Simulation summary

Q: What does RPBE//rev-vdW-DF2 give for CHCCHCHC(ads) → CCHCHC(ads) + CH(ads) on Co(0001) (remark: not checked against measurements)?
A: The ΔE of reaction with adsorbates at infinite separation is 0.63 eV.

Q: What does r2SCAN give for wurtzite GaN ((0001) film at 0% biaxial strain, uniform polarization reversal through the layered hexagonal structure)?
A: The spontaneous polarization Ps (half the switched charge along c) is 133.6 μC/cm².

Task: estimate the harmonic transition-state theory on rev-vdW-DF2 result for the decomposition of surface-bound SiH₂F₂ to surface-bound SiHF₂ and hydrogen adatom on Ir(111) (remark: this method missed its lab check on barriers; it probably has a faster way to split; no saddle, as the path falls straight to the products; a reactant or product has no intact minimum).
Answer: base-10 logarithm of the per-site reverse rate constant in s⁻¹ at 300 °C and unit coverages 7.8

Q: What does rev-vdW-DF2//PBE0-D3(BJ) give for the gas-phase reaction SiI2(CH3)2 → SiI2CH2 + CH4 (remark: the same calculation in ωB97M-V missed its lab check on main-group barriers)?
A: The single-step activation enthalpy at 298 K is 347.2 kJ/mol.

Task: estimate the r2SCAN + spin-orbit coupling result for CaPtGe in Pnma, No. 62 (r2SCAN structure, axes b < a < c).
Answer: Sharvin conductance per unit area through the (001) plane 0.339 ×10¹⁵ S/m², Sharvin conductance per unit area through the (100) plane 0.304 ×10¹⁵ S/m², Sharvin conductance per unit area through the (010) plane 0.480 ×10¹⁵ S/m², Sharvin conductance per unit area through the (110) plane 0.451 ×10¹⁵ S/m², Sharvin conductance per unit area through the (101) plane 0.362 ×10¹⁵ S/m² and Sharvin conductance per unit area through the (011) plane 0.460 ×10¹⁵ S/m²

Task: estimate the RPBE ΔSCF on r2SCAN+rVV10 geometries result for an N atom (bonded to 2 H and C, and to Si of the surface) of intact adsorbed tBuNH2 on clean Si-Co-Si trilayer-terminated CoSi₂(111) (coverage 0.91 per nm²) (remark: its lab check passed, but had no case like this).
Answer: binding energy Eb of the nitrogen 1s level with respect to the Fermi energy after calibration to one experimental line 400.26 eV

Q: What does r2SCAN+rVV10 give for the reaction O-H* + MoO2Br2 → O-MoO2Br* + HBr at a full inhibitor layer of aniline (bound by aniline + OH* → C6H6N* + H2O; 4.5 per nm²) on amorphous Al2O3 with 7.2 OH per nm² (1.11 nm² cell) (remark: not checked against measurements; one patch of a glass that a learned potential made; the slab has a lower form)?
A: The energy of the separated products relative to the separated reactants is 0.62 eV.

Q: What does RPBE give for In_{W} in bcc wolfram (remark: the same calculation in PBEsol missed its lab check)?
A: The one third of the trace of the isotropic elastic dipole tensor, Tr(P)/3 (positive if the defect expands the lattice) is 7.1 eV.

Task: estimate the PBE0-D3(BJ) result for the gas-phase reaction ZnH2 + NH3 → ZnH(NH2) + H2 (remark: not checked against measurements; the barrier from the reactants' complex may be much higher).
Answer: one-step barrier height in enthalpy at 298 K with respect to the free reactants 89.0 kJ/mol and Eyring activation entropy of one step at 298 K and 1 bar, with separated reactants as reference -113 J/(mol K)

Task: estimate the r2SCAN+rVV10 result for sphalerite-structure GaN:(Sr,Zr) with 16.7 at.% Sr and 16.7 at.% Zr relative to all cations (stress-free, one quasi-random Ga32Sr8Zr8N48 cell).
Answer: average Bader charge of Ga 1.60 e, average Bader charge of Zr 2.26 e, average Bader charge of Sr 1.45 e and average Bader charge of N -1.68 e

Task: estimate the ωB97X-D3(BJ) result for gaseous TaO(OMe)2 (name: dimethoxooxotantalum).
Answer: distance from the Ta centre to the nearest ligand O atom 1.725 Å, longest Ta–O distance from the central atom to a ligand 1.895 Å, smallest angle between two Ta–O bonds at the same Ta atom 115 degrees and maximum O–Ta–O valence angle 123 degrees

Task: estimate the PBE0-D3(BJ) result for the gas-phase reaction CH3CH(CH3)NCCHNC(CH3)CH3 → CH3C(CH3)NCHCN + CH3CHCH3 (remark: not checked against measurements).
Answer: ΔrH(298 K) 182.4 kJ/mol and ΔS_reaction (T = 298 K, P = 1 bar) 203 J/(mol K)